Simulation summary

B3LYP-D4/C-PCM with 12 explicit outer waters predicts that aqueous-phase [AgI(H2O)] (linear complex, total spin 0) has a mean distance from silver to the coordinated iodine atoms of 2.662 Å, a mean Ag–O(water) bond distance of 2.201 Å, a number of H-bonds donated to outer-shell waters of 2 and a H-bond count with outer waters (solute as acceptor) of 2.